DFT results

Within DFT (LDA), ZnCdHg2S2Te2 (space group P3m1) (+2% biaxial strain in the (0001) plane) is found to have a strain normal to the (0001) plane of -1.512 %.

AlCu₂Ag₂ (space group R3m) (biaxial ε∥ = +0.8%, (0001) plane) was studied in DFT (PBEsol), where its strain normal to the (0001) plane equals -0.644 %.

Within DFT (PBE), Sn₂CuAgNi₄ (space group R-3m) (biaxial ε∥ = +0.8%, (0001) plane) is found to have a strain normal to the (0001) plane of -0.591 %.

Pd₆SiGe₂ (space group P3) (biaxial ε∥ = +0.8%, (0001) plane) was studied in DFT (PBE), where its strain normal to the (0001) plane equals -1.480 %.

CoFe (space group P-6m2) (-1.5% biaxial strain in the (0001) plane) was studied in DFT (PBE), where its strain normal to the (0001) plane equals 1.149 %.

TiMn2 (space group P63/mmc) (-1% biaxial strain in the (0001) plane) was studied in DFT (PBE), where its strain normal to the (0001) plane equals 0.966 %.

Within DFT (PBEsol), Cd₂SeTe (space group R3m) (biaxial ε∥ = -2.4%, (0001) plane) is found to have a strain normal to the (0001) plane of 2.139 %.

Within r²SCAN+D3(BJ), GaInS₂ (space group P6₃mc) (biaxial ε∥ = +3%, (0001) plane) is found to have a strain normal to the (0001) plane of -1.706 %.